* Ge2IrLaZn in I-4m2: r²SCAN permittivity at 633 nm (ε1) 3.4, permittivity at 633 nm (ε2) 19
* ordered Mg3In0.8Al0.2 in P4/mmm: r²SCAN formation energy -0.1 eV/atom